Computed values

SrGeSe2 [Pnma], carriers: electrons
functional: HSE06
smallest principal electron effective mass (HSE06): 0.21 m_e
me* (HSE06, heaviest direction): 1.05 m_e
assured m*_DOS,e (HSE06): 0.83 m_e
n-type Fermi surface complexity factor Nv*K* from HSE06: 2.6
assured Nv*K* for electrons (HSE06): 2.6
smallest HSE06 direct gap between the first and second conduction bands near the band edge: 0.06 eV